Task: estimate the r2SCAN result for Ir7WN16 (space group P1).
Answer: D_calc 13.10 g/cc, signed distance to the hull of all other phases (positive above) 373 meV/atom and cohesive energy 5.29 eV per atom